DFT results

We ran r2SCAN+rVV10 on Ta(110) on Sr-ended SrVO3(001) (cubic perovskite structure) (remark: this method failed its lab check) and found that its work of separation is 1.86 J/m², its work of adhesion (at most twice the metal's surface energy) is 1.86 J/m² and its contact angle is 110 degrees.